DFT results

## In2Ge2Ga2Te3Se3 in Amm2
GGA-PBEsol results
mean nearest-neighbour (NN) distance of selenium for a coordination number of 5: 2.844 Å

## Bi₂Ag₂Ba₂SeS₅ in Pm, #6
HSE results
mean nearest-neighbour (NN) distance of selenium for a coordination number of 5: 3.052 Å
mean nearest-neighbour (NN) distance of sulfur for a coordination number of 5: 2.922 Å